Er2Te4SO14 [P-1] | r²SCAN | E_f: -1.93 eV per atom
Rb3Ag2CoF9 [#12] | r2SCAN+U | E_f: -2.28 eV per atom
La2Pd3Ge3 [Pmmn] | r²SCAN | E_f: -0.94 eV per atom
HgIF [#11] | r2SCAN+rVV10 | E_f: -0.98 eV per atom
LaCeCu2O2Te2 [#99] | r²SCAN | E_f: -2.04 eV per atom
Rb2MnHf2Se6 [C2/m] | r2SCAN+rVV10 | E_f: -1.46 eV per atom
Na3YbTa4O12 [#6] | r²SCAN | E_f: -2.97 eV per atom
Ca5SnTe6 [#12] | r2SCAN+rVV10 | E_f: -1.63 eV per atom
Hf2Pd9Pt [#123] | r²SCAN | E_f: -0.61 eV per atom
Tl2PbNpCl8 [P2/m] | r2SCAN+rVV10 | E_f: -1.63 eV per atom
BaIrSnGe [P4/nmm] | r²SCAN | E_f: -0.60 eV per atom
Mo6PtGa [#200] | r²SCAN | E_f: -0.15 eV per atom
Mn2RuPt9 [#123] | r²SCAN | E_f: -0.33 eV per atom
Ca3Cd2In [#65] | r²SCAN | E_f: -0.45 eV per atom
TaVMoFe [#216] | r²SCAN | E_f: -0.04 eV per atom
V2Te3Se [#6] | r2SCAN+rVV10 | E_f: -0.57 eV per atom